crystal & symmetry & functional & formation energy per atom [eV per atom] & measured \\
\hline
HfNbB4 & Immm & DFT (r2SCAN) & -0.92 & - \\
half-Heusler PtMgSb & - & DFT-PBEsol & -0.70 & - \\
yttrium trichloride & #167 & r2SCAN+rVV10 & -2.68 & YCl3 (γ): formation enthalpy = -234.8 kcal/mol, or -2.545 eV/atom (298 K) \\
RbLaS2 & #166 & r2SCAN+rVV10 & -2.19 & - \\
ThB2C2 & I4/mcm & DFT (r2SCAN) & -0.44 & - \\
HfMgB$_4$ & #191 & DFT (r2SCAN) & -0.60 & - \\
TeSe$_2$ & #5 & r2SCAN+D4 & -0.01 & - \\
NiY$_2$O$_2$ & #139 & DFT (r2SCAN) & -2.37 & - \\
ZnBe$_3$Ti$_2$ & #166 & DFT-PBEsol & -0.18 & - \\
VH2 & I4/mmm & DFT (r2SCAN) & -0.28 & - \\
HgNa$_4$P$_2$ & #166 & hybrid DFT (HSE06) & -0.42 & - \\
YAgS$_2$ & #109 & DFT (r2SCAN) & -1.54 & - \\
CuCsSe & #63 & DFT-PBEsol & -0.69 & - \\
Ag2Cd5In4Se12 & I-4 & r2SCAN+rVV10 & -0.64 & - \\
InHf$_2$N & #194 & r2SCAN+rVV10 & -1.19 & - \\
HgLaI$_5$ & #6 & r2SCAN+rVV10 & -1.11 & - \\
Ti$_3$O$_2$F & #123 & DFT (r2SCAN) & -2.58 & - \\
Cu$_4$PS & #166 & DFT (r2SCAN) & -0.13 & - \\
Rh$_4$Ru$_3$P$_4$ & #187 & DFT (r2SCAN) & -0.52 & - \\
Cu2Se & P43212 & DFT (r2SCAN) & -0.10 & Cu2Se (phase not stated): formation enthalpy = -59.4 kJ/mol (298 K) \\
Na2HSI & R3m & HSE06+D3 & -1.08 & - \\
MoTiHf & #156 & DFT (r2SCAN) & -0.01 & - \\
Ca2ScNbO6 & R3 & DFT (LDA) & -3.49 & - \\
beta-dizirconium oxide phosphate & - & DFT (r2SCAN) & -3.09 & - \\